Simulation summary

With optB88-vdW//rev-vdW-DF2, we obtain for C2H5* + O* -> CH3CH* + OH* on Ni (111) (remark: not checked against measurements) a reaction energy (each species adsorbed separately) of -0.03 eV.

Calculations on a vacancy of Si next to interstitial Li in diamond cubic Si (space group Fd-3m) (net spin 2 μB at charge -1 and 1 μB at charge -2) with HSE06 (remark: the spin is unsure; from an extrapolated curve; such barriers missed their lab check, and real ones can be far lower) yield a classical capture barrier from the configuration-coordinate curves (hole capture at charge -2) of 1.45 eV.

Calculations on the aqueous cleavage of the Si-O bond of Si(OH)3-OAs(OH)2 (a cluster model of arsenic-doped oxide) by water (3 further explicit waters, in pure water, associative path) with LC-ωPBE-D3(BJ)/SMD//B3LYP-D4 (remark: this method missed its lab check) yield a Gibbs energy of the reactant complex relative to the separated reactants (25 °C) of 5.7 kJ/mol, a Gibbs energy of the first transition state relative to the separated reactants (Si-O forms, 25 °C) of 56.9 kJ/mol, a Gibbs energy of the first intermediate relative to the separated reactants (adduct, 25 °C) of 51.2 kJ/mol, a Gibbs energy of the second intermediate relative to the separated reactants (adduct, 25 °C) of 75.7 kJ/mol, a Gibbs energy of the third transition state relative to the separated reactants (Si-O breaks and H transfer, 25 °C) of 74.7 kJ/mol and a Gibbs energy of the product complex relative to the separated reactants (25 °C) of 13.6 kJ/mol.

With HSE06, we obtain for Co_{Si} in 4H-SiC (lowest formation energy configuration for each q) (remark: not checked against measurements) a change in formation energy at a hydrostatic volume change of -1.5% (charge 0) of 31 meV, a change in formation energy at a hydrostatic volume change of +1.5% (charge 0) of -35 meV, a change in formation energy at -2% biaxial strain in the (001) plane (charge 0) of -104 meV, a change in formation energy at +2% biaxial strain in the (001) plane (charge 0) of 30 meV, a change in formation energy at -1% strain under uniaxial stress along [100] in the most favourable orientation (charge 0) of -20 meV and a change in formation energy at +1% strain under uniaxial stress along [100] in the most favourable orientation (charge 0) of 8 meV.

Calculations on an O atom (bonded to 1 In and 2 Ga; 2.76 Å from the defect) at an O vacancy holding one H (charge -1; as H on metal; the missing O was bonded to 2 In and 1 Ga; nearest metals In at 1.8 Å, In at 2.2 Å, Ga at 2.9 Å, Ga at 3.2 Å and Ga at 3.2 Å) in amorphous In-Ga oxide (In:Ga = 2:1) with r²SCAN (remark: such values missed their lab check; a learned potential made the glass; it may ionize in a larger cell; metals trap two of the electrons, and in HSE06 such forms are almost never as stable as charge +1) yield a quadrupole coupling C_Q of ¹⁷O of 4.96 MHz and a field-gradient asymmetry η of 0.14.

Calculations on a Ga atom (with a share of the trapped electrons; neighbours O at 1.96, 2.04, 2.10 and 2.20 Å; nearest metal In at 2.74 Å; 3.24 Å from the defect) at interstitial H (charge -1; as a hydroxyl; nearest metals Ga at 2.5 Å, Ga at 2.7 Å, In at 2.8 Å, Ga at 3.2 Å and Zn at 3.2 Å) in glassy InGaZnO4 with r²SCAN (remark: a learned potential made the glass; it may ionize in a larger cell; metals trap two of the electrons, and in HSE06 such forms are almost never as stable as charge +1; includes a lasting rearrangement of the glass) yield a gain of s electrons in the atom's sphere (relative to the same atom without the defect) of 0.17.

Calculations on interstitial O in amorphous In-Ga-Zn oxide (In:Ga:Zn = 5:1:6) (at a site where it rests at charge 0 as a peroxide ion, with O bonded to Zn at 1.97 Å, Zn at 1.99 Å, and O bonded to In at 2.15 Å, In at 2.24 Å, Fermi level at the conduction band minimum, against ½O2) with HSE06 (remark: a learned potential made the glass; not checked against measurements, and a related check on crystals missed; a single hole may be bound too weakly; one site in one model) yield a formation energy (charge -1) of 0.91 eV.

With r2SCAN+rVV10, we obtain for wurtzite Al0.67Sc0.33N doped with O (12.5% of anion sites), charge-compensated by cation vacancies (4.17% of cation sites) (fully relaxed Al30Sc16N42O6 supercell, one special quasi-random structure) (remark: this method missed its lab check) an electromechanical coupling kt² of 22.0 %.

Calculations on the gas-phase reaction InCl3 + HF → InFCl2 + HCl with ωB97M-V yield a magnitude of the transition state's imaginary frequency of 230 cm-1, a F-H distance in the transition state (breaking bond) of 1.472 Å, a In-Cl distance in the transition state (breaking bond) of 2.641 Å, a Cl-H distance in the transition state (forming bond) of 1.380 Å and a In-F distance in the transition state (forming bond) of 2.030 Å.

Calculations on an O atom (neighbours Ga at 1.83 Å (which has 4 O), Ga at 1.92 Å (5 O), Ga at 1.99 Å (3 O); 3.23 Å from the defect) at an O vacancy (charge 0; the missing O was bonded to 3 Ga; nearest metals Ga at 1.6 Å, Ga at 1.6 Å, Ga at 3.0 Å, Ga at 3.1 Å and Ga at 3.8 Å) in glassy Ga2O3 with r2SCAN ΔSCF (remark: not checked against measurements; a learned potential made the glass) yield a core-level O 1s binding-energy shift (relative to its element's mean in the defect-free film) of 0.33 eV.

Calculations on Ru_{Ti} in O6 Pb2 Ti1 Zr1 (space group R3m) with DD-RSH-CAM yield a distance from the Ru atom to its nearest neighbour, O (charge +3) of 1.88 Å, a displacement of the Ru atom from the lattice site (charge +3) of 0.20 Å, a distance from the Ru atom to its nearest neighbour, O (charge +2) of 1.86 Å, a displacement of the Ru atom from the lattice site (charge +2) of 0.20 Å, a distance from the Ru atom to its nearest neighbour, O (charge +1) of 1.89 Å and a displacement of the Ru atom from the lattice site (charge +1) of 0.11 Å.

With ωB97M-V//ωB97X-D3(BJ), we obtain for gaseous Mo(MeCp)(CO) (name: carbonyl(methylcyclopentadienyl)molybdenum) (remark: a ground state's spin is unsure) a Mo 4d share of the extra electron's orbital in the relaxed anion of 52 %, a C 2p share of the extra electron's orbital in the relaxed anion of 31 %, a O 2p share of the extra electron's orbital in the relaxed anion of 6 %, a share of the extra electron's orbital in the relaxed anion that lies outside the free atoms' occupied shells of 10 % and a root-mean-square radius of the extra electron's orbital in the relaxed anion of 2.0 Å.

With PBEsol + a wind-force scattering model, we obtain for the vacancy-mediated Ru self-diffusion jump in Ru2 Si1 (space group Pnma) (migration path of length 2.73 Å and fractional vector [0.15, 0, -0.35], initial site Ru 4c with closest neighbor Si at 2.45 Å, final site Ru 4c with closest neighbor Si at 2.44 Å) (remark: the same calculation in r2SCAN missed its lab check; the calculated sign isn't robust; its sign is often wrong in transition metals) an electron-wind coefficient K, the wind's effective charge times the resistivity (negative if pushed along the electron flow) (current along the jump) of 1 μΩ cm.

With r2SCAN ΔSCF on r2SCAN+rVV10 geometries, we obtain for a C atom (bonded to O and 2 C; C-O 1.31 Å, C-C 1.38 to 1.48 Å) of gaseous trifluoroacetylacetone (enol) (Htfac) (isolated gas-phase molecule) a core-level C 1s binding energy (from the vacuum level, calibrated to one measured line) of 293.65 eV, a core-level C 1s binding-energy shift (relative to C bonded to 4 H in gaseous CH4) of 2.81 eV, an initial-state part of the C 1s shift (relative to C bonded to 4 H in gaseous CH4) of 3.97 eV and a final-state (screening) part of the C 1s shift (relative to C bonded to 4 H in gaseous CH4) of -1.16 eV.

Calculations on S bound to a monovacancy in Cu (space group Fm-3m) (S in 12-fold Cu coordination) with r²SCAN yield a Bader charge of S of -0.73 e and a Bader volume of S of 15.4 Å³.

Calculations on an O atom (neighbours Ga at 1.97 Å (which has 4 O), Ga at 2.02 Å (5 O), In at 2.17 Å (6 O), Ga at 2.24 Å (4 O); 2.66 Å from the defect) at an O vacancy (charge +1; the missing O was bonded to 3 Ga; nearest metals Ga at 1.6 Å, Ga at 1.9 Å, Ga at 2.2 Å, In at 3.2 Å and Ga at 3.7 Å) in indium gallium oxide (amorphous, 1 In per 2 Ga) with LAK on r2SCAN geometries (remark: a learned potential made the glass; this form is never the stable one in HSE06) yield a net s spin on the atom (in its PAW sphere) of 0.013 electrons and a net p spin on the atom (in its PAW sphere) of 0.103 electrons.

With harmonic transition-state theory on RPBE//rev-vdW-DF2, we obtain for dissociation of adsorbed cyclo[CH(SiH3)CHCHCHCH] into adsorbed Cp and adsorbed SiH3 on Si-terminated C54-TiSi2(111) (remark: the reactant is unbound in this method, so this means little) a log10 of the forward rate constant in s⁻¹ (200 °C) of 6.7, a log10 of the forward rate constant in s⁻¹ (300 °C) of 7.6 and a log10 of the forward rate constant in s⁻¹ (400 °C) of 8.3.

With RPBE on rescaled r2SCAN geometries, we obtain for a freestanding (10-10) thin film (t = 0.7 nm) of Ru (space group P6_3/mmc) (6 atomic planes, Ru termination top and bottom with bulk-truncated d_12 = 0.78 Å, ordered F adsorption on the top side, coverage 8.7 atoms/nm²) (remark: functionals differ widely on its moments) a density of states at the Fermi level (per atom of the conductor) of 1.35 states/(eV atom).

Calculations on the Al(OH)2(H2O)-SbH2 + H2O2 reaction in water (Al–Sb bond oxidation, cluster model of AlSb) (with 3 extra water molecules treated explicitly, 1 mol L⁻¹ etchant, oxidation via a multistep mechanism) with ωB97M-V/SMD//B3LYP-D4 (remark: this method missed its lab check; the metal has fewer neighbors than in many solids, so may react far more easily than its film; the metal may hold too few waters; ωB97M-V's barriers on metals are below measured ones) yield a gas-phase electronic part of the Gibbs energy barrier at 25 °C of 114.3 kJ/mol, a continuum solvation part of the Gibbs energy barrier at 25 °C of -70.6 kJ/mol, a zero-point part of the Gibbs energy barrier at 25 °C of -1.4 kJ/mol, a thermal enthalpy part of the Gibbs energy barrier at 25 °C of -1.9 kJ/mol and an entropic (-TΔS) part of the Gibbs energy barrier at 25 °C of 7.3 kJ/mol.

With r2SCAN on HSE06 geometries, we obtain for C on O's site next to interstitial H in α-Al2O3 (space group R-3c) (charge 0, spin 1/2, about C1 symmetry, nucleus: Al with 5 O at 1.84 to 2.03 Å, 1 C at 1.97 Å and 1 H at 2.11 Å, 1.97 Å from the atom with the most spin) a quadrupole coupling eQVzz/h of ²⁷Al of -8.59 MHz and a net spin on the atom (in its Voronoi cell) of 0.031 electrons.

Calculations on the aqueous conversion of [MoO3F(H2O)]⁻ (distorted trigonal bipyramidal, singlet) to [MoO3F]⁻ (tetrahedral, singlet) (mass-balanced with liquid-phase water) with ωB97M-V/SMD//B3LYP-D4 with no outer waters (remark: not checked against measurements) yield a standard Gibbs energy change at 25 °C of -16.4 kJ/mol.

Calculations on the gas-phase dissociative electron attachment e⁻ + GaMe3(SMe2) → GaMe3⁻ + Me2S with PBE0-D3(BJ)//ωB97X-D3(BJ) (remark: not checked against measurements) yield a thermochemical threshold energy at 0 K of 0.71 eV.

With one-shot HSE06 on r2SCAN+rVV10 orbitals and geometries, we obtain for a polar o-phase (Pca21) ZrO2 (010) film with 6 layers of metal ions and vacuum on both sides (polar c axis, coverage of 2 NH3 per 27 Å² on each face) (remark: not checked against measurements; sensitive to the arrangement of H) a change in ionisation energy from the bare film (from the bulk band edge, mean of both faces) of -2.32 eV.

With LDA on r2SCAN geometries, we obtain for 1/2[1-10](110) slip in C1 Ti1 (space group Fm-3m) (2% in-plane biaxial tension (strain)) (remark: not checked against measurements) a unstable stacking fault energy (relaxed only along the normal) of 2558 mJ/m².

With CCSD(T)//ωB97X-D3(BJ), we obtain for the gas-phase ion-pair formation e⁻ + AlMe2(SiCl3) → AlMe(SiCl3)⁺ + CH3⁻ + e⁻ (remark: not checked against measurements) a thermochemical threshold energy at 0 K of 10.09 eV.

With RPBE//rev-vdW-DF2, we obtain for *MoO2I → *MoOI + *O over Mo(321) (remark: this method puts whole depositions too far uphill) a reaction energy (each species adsorbed separately) of -1.00 eV.

Calculations on Pd1 Si1 (space group Pnma) (Pd excess of 0.2 at.%) with RPBE + dilute-defect thermodynamics (remark: the same calculation in r2SCAN missed its lab check on diffusion in compounds) yield an effective activation energy at 300 °C of diffusion by the Si vacancy, formation plus migration (along a) of 1.02 eV and an effective activation energy at 300 °C of diffusion by the Pd interstitial, formation plus migration (along a) of 2.57 eV.

With rev-vdW-DF2, we obtain for the elementary step MoOCl2* + * → MoCl2* + O* on Mo3Si(110) with Si termination (remark: this method missed its lab check) an activation barrier from the adsorbed reactant of 0.40 eV.

With PBEsol, we obtain for a freestanding (100) thin film (t = 2.96 nm) of Al1 Co1 (space group Pm-3m) (21 atomic layers, Al-terminated on both sides, T = 300 K, transport along [011]) (remark: not checked against measurements) a ballistic conductance per width of 18.4 G₀/nm, a ballistic conductance per cross-sectional area of 0.481 ×10¹⁵ S/m², a ratio to the bulk's ballistic conductance per area of 1.10, a ratio to the bulk's conductivity (at the same constant relaxation time) of 1.03 and a share of the ballistic conductance in the majority spin channel of 61 %.

Calculations on gaseous TiCl2I⁻ (triplet, anion of: dichloroiodotitanium) with ωB97X-D3(BJ) yield a zero-point energy of 0.071 eV.

Calculations on the reaction Al(C2H5)3(g) + Ni(CO)4(g) → NiAl(s) + 3 C2H4(g) + 4 CO(g) + 3/2 H2(g) with optB88-vdW//rev-vdW-DF2 (remark: this method missed its lab check, putting depositions too far uphill) yield an electronic reaction energy of 4.19 eV, a reaction free energy with each gas at 1 bar (200 °C) of -0.50 eV, a reaction free energy with each gas at 1 bar (300 °C) of -1.35 eV and a reaction free energy with each gas at 1 bar (400 °C) of -2.19 eV.

Calculations on the gas-phase IrF6 + SiH2Cl2 ligand-exchange product complex before dissociation into IrHF5 and SiHCl2F (quartet state) with ωB97X-D3(BJ) yield a Si-F distance (bond that the reaction forms) of 1.58 Å and a Si-F Mayer bond order (bond that the reaction forms) of 1.16.